Simulation summary

Zn substituting for Y in C-type Y2O3 (charge -2, spin 1/2, on the Y site with 6 O at a mean 2.28 Å, about C1 symmetry, nucleus: O with 1 Zn at 2.07 Å and 3 Y at 2.23 to 2.30 Å, 2.07 Å from the atom with the most spin) was studied in HSE06 (remark: this charge is never the stable one), where its ¹⁷O hyperfine coupling (Axx + Ayy + Azz)/3 equals -64.7 MHz, its electron–nuclear dipolar coupling constant T for ¹⁷O (A∥ = A_iso + 2T) equals -10.7 MHz, its ¹⁷O nuclear quadrupole coupling e²Qq/h equals -3.00 MHz, its EFG asymmetry parameter η equals 0.27, its site spin magnetisation (Voronoi-cell integration) equals 0.079 electrons and its s-orbital spin population in the atom's PAW sphere equals 0.007 electrons.
Within DD-RSH-CAM, Re substituting for Al in luzonite Ga0.75Al0.25As [P-43m] (alloy with ordered site occupancies) is found to have a zero-phonon line (ZPL) for electron capture at q = +1 of 1.48 eV, a reorganization energy for electron capture by the q = +1 defect of 0.09 eV, an emission peak energy for radiative electron capture in charge state +1 of 1.39 eV and a spectral width of the emission at T = 300 K (e⁻ capture, initial q = +1) of 0.16 eV.
A surface Ga atom (bonded to 3 N, and to O of the adsorbate; level with the adsorbate-free surface's top heavy atom) beside intact adsorbed W(CO)6 on bare GaN(10-10) (coverage 1.01 per nm²) was studied in r2SCAN ΔSCF on r2SCAN+rVV10 geometries (remark: its lab check passed, but had no case like this; at best metastable, as a reacted form is lower), where its Ga 2p3/2 BE shift from the substrate signal equals 0.43 eV, its ΔBE_initial(Ga 2p3/2) vs. substrate peak equals 0.25 eV and its ΔBE_final(Ga 2p3/2) vs. substrate peak equals 0.18 eV.
Within rev-vdW-DF2, SiH3CH3 adsorbed on Si-terminated Mo5Si3(110) (remark: some starts fell apart, so it may be short-lived) is found to have a minimum bond length from adsorbed-species silicon to surface molybdenum of 2.58 angstrom, a minimum bond length from adsorbed-species hydrogen to surface molybdenum of 1.79 angstrom, a C–H bond distance in the adsorbate of 1.10 angstrom, a C–Si bond distance in the adsorbate of 1.88 angstrom and a longest intra-adsorbate Si-H bond length of 1.70 angstrom.